Calculated properties

Q: What does DFT (r2SCAN) give for an O atom (bonded to 3 In and 1 Ga at 1.87 to 2.39 Å) in In-Ga-O in the amorphous phase (In:Ga at. ratio 2:1) (defect-free, quenched sample 5) (remark: such values missed their lab check; a learned potential made the glass)?
A: The NQCC C_Q for ¹⁷O is 2.17 MHz and the quadrupolar asymmetry is 0.70.

Q: What does LAK on r2SCAN geometries give for an O atom (bonded to 3 In; 3.30 Å from the defect) at an O vacancy (charge 0; the missing O was bonded to 1 In and 2 Ga; nearest metals In at 1.4 Å, Ga at 1.8 Å, Ga at 2.3 Å, In at 3.5 Å and In at 3.5 Å) in amorphous 3:1:1 indium-gallium-zinc oxide (remark: such values missed their lab check; a learned potential made the glass; it may ionize in a larger cell)?
A: The NQCC C_Q for ¹⁷O is 3.36 MHz.